We ran PBEsol on a (010)-oriented film of Fe2C (diiron carbide) (about 10 Å thick) and found that its net magnetic moment is 0.97 μB per atom.

We ran TM on Co1 Fe2 Ni2 Pd2 in Pm, no. 6 and found that its net magnetic moment is 1.34 μB per atom.

When the (001) surface plane of Co1 Pt2 in I41/amd, no. 141 (5.7 Å film) is calculated with PBEsol, the net magnetic moment is 0.98 μB per atom.

When S4 Sn1 V1 in Pmn21, no. 31 is calculated with rVV10, the net magnetic moment is 0.12 μB per atom.